Calculated properties

With MGGAC, we obtain for Li_Cu in orthorhombic Rh-Cu-Al compound Rh4CuAl3 (Pmmm) (1 in 4) a density of states within about 0.4 eV of the Fermi level of 0.355 states/eV per atom.

With r2SCAN+D3(BJ), we obtain for Ge_C (site 4 of 8) in trigonal C8MoSi3Ta4 (P3m1) (1 in 24) a density of states within about 0.4 eV of the Fermi level of 0.343 states/eV per atom.

Calculations on Nb6Mo5Ge (C2/m) with mTASK yield a density of states within about 0.4 eV of the Fermi level of 0.542 states/eV per atom.

With r2SCAN+D3(BJ)-ATM, we obtain for tetragonal Pt-Au-Ag compound Pt3Au12Ag (P4/mmm) a density of states within about 0.4 eV of the Fermi level of 0.325 states/eV per atom.